First-principles data

rev-vdW-DF2 gives an adatom of Au on free-standing monolayer BiOCl (remark: a shallow level, mostly set by the cell's size; depends on the cell's size; the same atoms are lower as another defect; one charge is never the lowest in HSE06 (negative U); such values missed their lab check) an ε(+/0) − Ev of 2.62 eV, an Ec − ε(+/0) of 0.13 eV and a vacuum-aligned ε(+1/0) of -5.04 eV.
G0W0 from r²SCAN + r²SCAN+rVV10 relaxation energies predicts that a rhodium substitutional on germanium in Ge4Se3S in P-1, no. 2 (ordered alloy, Wyckoff position 2i with 1 S and 2 Se neighbors at an average distance of 2.53 Å) (remark: less sure for a partly filled d or f shell; a charge may not be stable; not converged with the cell's size; not checked against measurements) has an ε(2-/3-) − Ev of 1.29 eV.